Computed values

Within r2SCAN+D3(BJ), monoclinic Te₄Bi₃AsCl₄ (space group Cm, No. 8) is found to have an effective mass of electrons of 0.31 m0.